Computed values

## T-phase (P42/nmc) HfO2 (101) film with 6 layers of metal ions and vacuum on both sides, indices referred to a 3.6 × 3.6 × 5.2 Å cell, clean surfaces, 2 Sm substituting for Hf and 1 O vacancy per 45 Å² surface cell, dopants in the top cation layer
r²SCAN+rVV10 results
remark: not checked against measurements; the doped film is only metastable
mean effective co-ordination number of samarium: 6.45
average bond length around samarium: 2.377 Å
average net Bader charge per Sm atom: 2.16 e
d_min(Sm–Sm): 3.52 Å
min. V_O–Sm spacing: 4.06 Å
mean change in the vectors of bonds distant from the dopant sites: 0.02 Å